First-principles data

Within TASK, tetragonal Cu2O2ScSe2Y (P4mm) is found to have a calculated E_gap of 1.74 eV.
NiGe (P213) was studied in HSEsol, where its calculated E_gap equals 0.00 eV.
Within HSE, hexagonal Ag3Au3Sn2 (P-6m2) is found to have a calculated E_gap of 0.00 eV.
Within HSE, tetragonal Mn2Zr (I4/mmm) is found to have a calculated E_gap of 0.00 eV.
rhombohedral GaHK (R-3m) was studied in HSE, where its calculated E_gap equals 0.00 eV.
Experimentally, unstrained CdF2 (Fm-3m) has a band gap of 8.0 eV (approximate value). fluorite CdF2 (-0.75% uniaxial strain along [111]) was studied in GW (G₀W₀@HSE06), where its calculated E_gap equals 6.46 eV.
monoclinic AlGaSc6Si4 (C2/m) was studied in HSE, where its calculated E_gap equals 0.00 eV.
NbTi (Cmmm) (on the lattice of NbAl) was studied in HSE12, where its calculated E_gap equals 0.00 eV.